Computed values

single ruthenium atom on the (110) face of iridium by transition-state theory on RPBE with PBEsol's prefactor (remark: the same calculation in r2SCAN+rVV10 missed its lab check on barriers; functionals disagree on its spin; the prefactor is assumed, and may be tenfold off) => adatom-surface atom exchange rate per path at 25 °C 4.3e-05 s⁻¹, adatom-surface atom exchange rate per path at 100 °C 0.085 s⁻¹, adatom-surface atom exchange rate per path at 250 °C 490 s⁻¹, adatom-surface atom exchange rate per path at 400 °C 60000 s⁻¹
single Ru adatom on Mo(110) with 0.25 ML Ge substituted into the top layer by transition-state theory on PBEsol with r2SCAN+rVV10's prefactor (remark: not checked against measurements; the added element's arrangement is assumed; the prefactor is assumed, and may be tenfold off) => adatom-surface atom exchange rate per path at 25 °C 130000 s⁻¹, adatom-surface atom exchange rate per path at 100 °C 3.5e+06 s⁻¹, adatom-surface atom exchange rate per path at 250 °C 1.5e+08 s⁻¹, adatom-surface atom exchange rate per path at 400 °C 1.2e+09 s⁻¹
a single Mo adatom on Co(0001) with Au in a quarter of its top layer by transition-state theory on RPBE (remark: not checked against measurements; functionals disagree on its spin; the added element's arrangement is assumed; the prefactor is assumed, and may be tenfold off) => adatom-surface atom exchange rate per path at 25 °C 1.2e-06 s⁻¹, adatom-surface atom exchange rate per path at 100 °C 0.0066 s⁻¹, adatom-surface atom exchange rate per path at 250 °C 120 s⁻¹, adatom-surface atom exchange rate per path at 400 °C 29000 s⁻¹
a single Mo adatom on Cu(100) with Mo in a quarter of its top layer by transition-state theory on PBEsol (remark: not checked against measurements; a lower route may have been missed; the added element's arrangement is assumed; the prefactor is assumed, and may be tenfold off) => adatom-surface atom exchange rate per path at 25 °C 4.7e+07 s⁻¹, adatom-surface atom exchange rate per path at 100 °C 5e+08 s⁻¹, adatom-surface atom exchange rate per path at 250 °C 7.5e+09 s⁻¹, adatom-surface atom exchange rate per path at 400 °C 3.4e+10 s⁻¹
W monomer on a pseudomorphic Pd monolayer supported on W(110) by transition-state theory on RPBE with r2SCAN+rVV10's prefactor (remark: not checked against measurements; the added element's arrangement is assumed; the prefactor is assumed, and may be tenfold off) => adatom-surface atom exchange rate per path at 25 °C 7.9e+06 s⁻¹, adatom-surface atom exchange rate per path at 100 °C 1.2e+08 s⁻¹, adatom-surface atom exchange rate per path at 250 °C 2.6e+09 s⁻¹, adatom-surface atom exchange rate per path at 400 °C 1.4e+10 s⁻¹
single Ru adatom on 2 ML pseudomorphic Cu/Ru(0001) by transition-state theory on RPBE (remark: not checked against measurements; the adatom is metastable, as it's lower once it enters or rearranges the surface; the added element's arrangement is assumed; the prefactor is assumed, and may be tenfold off) => adatom-surface atom exchange rate per path at 25 °C 6.7e+06 s⁻¹, adatom-surface atom exchange rate per path at 100 °C 1.3e+08 s⁻¹, adatom-surface atom exchange rate per path at 250 °C 4.3e+09 s⁻¹, adatom-surface atom exchange rate per path at 400 °C 3.2e+10 s⁻¹
single Al adatom on Al(111) with a 3:1 Al:Si mixed surface layer by transition-state theory on RPBE with r2SCAN+rVV10's prefactor (remark: not checked against measurements; the added element's arrangement is assumed; the prefactor is assumed, and may be tenfold off) => adatom-surface atom exchange rate per path at 25 °C 1.6e+06 s⁻¹, adatom-surface atom exchange rate per path at 100 °C 3e+07 s⁻¹, adatom-surface atom exchange rate per path at 250 °C 8.4e+08 s⁻¹, adatom-surface atom exchange rate per path at 400 °C 5.3e+09 s⁻¹
single rhodium atom on the (100) face of tantalum by transition-state theory on RPBE with r2SCAN+rVV10's prefactor (remark: the same calculation in r2SCAN+rVV10 missed its lab check on barriers; the prefactor is assumed, and may be tenfold off) => adatom-surface atom exchange rate per path at 25 °C 1.2e-24 s⁻¹, adatom-surface atom exchange rate per path at 100 °C 2.4e-17 s⁻¹, adatom-surface atom exchange rate per path at 250 °C 5.1e-09 s⁻¹, adatom-surface atom exchange rate per path at 400 °C 0.00021 s⁻¹
single palladium atom on the (110) face of platinum by transition-state theory on RPBE with PBEsol's prefactor (remark: the same calculation in r2SCAN+rVV10 missed its lab check on barriers; the prefactor is assumed, and may be tenfold off) => adatom-surface atom exchange rate per path at 25 °C 0.061 s⁻¹, adatom-surface atom exchange rate per path at 100 °C 33 s⁻¹, adatom-surface atom exchange rate per path at 250 °C 44000 s⁻¹, adatom-surface atom exchange rate per path at 400 °C 2.3e+06 s⁻¹
single ruthenium atom on the (110) face of silver by transition-state theory on r2SCAN+rVV10 (remark: this method missed its lab check on barriers; the adatom is metastable, as it's lower once it enters or rearranges the surface; the prefactor is assumed, and may be tenfold off) => adatom-surface atom exchange rate per path at 25 °C 5.4e+06 s⁻¹, adatom-surface atom exchange rate per path at 100 °C 7.3e+07 s⁻¹, adatom-surface atom exchange rate per path at 250 °C 1.4e+09 s⁻¹, adatom-surface atom exchange rate per path at 400 °C 7.5e+09 s⁻¹